{"compound": "RaBe2AsP", "space_group": "Cmcm", "method": "DFT-LDA", "remark": "doubtful: the gap is so narrow that the bands may be inverted", "hole effective mass (harmonic mean over directions) [m0]": 0.177}